Simulation summary

crystal	symmetry	case	functional	remark	result
isolated ZnO(11-20) slab of 5 cation planes built from the P6_3mc wurtzite phase	-	bare	r²SCAN+rVV10	not checked against measurements	mean bond length of O bound to 3 cations (at the surface) 1.89 Å; mean Bader charge of O bound to 3 cations (at the surface) -1.21 e
rhombohedral Bi2Te3	R-3m	Cr on Bi's site	HSE	this method missed its lab check on levels	zero phonon line (hole capture at charge -1) 0.56 eV; relaxation energy (hole capture at charge -1) 0.36 eV; mean phonon energy (hole capture at charge -1) 10 meV; lower bound on the Huang Rhys factor (hole capture at charge -1) 37.0; classical barrier to nonradiative capture (hole capture at charge -1) 0.03 eV
gallium mononitride	-	Rh-for-Ga substitution, net spin 1 μB at charge +1 and 2 μB at charge 0	DD-r²SCAN + one-dimensional multiphonon theory with HSE06 coupling	from an extrapolated curve; such values missed their lab check badly, and real capture can be far faster	direct multiphonon capture cross-section at 300 K (hole capture at charge 0) 2e-18 cm²
an antiparallel bilayer of ZrSe2 in AbC AcB stacking	-	under a vertical pressure of 1 GPa, sites lettered from the bottom, anions in capitals	rev-vdW-DF2	not checked against measurements	valence band maximum relative to the vacuum above -5.655 eV; conduction band minimum relative to the vacuum above -5.330 eV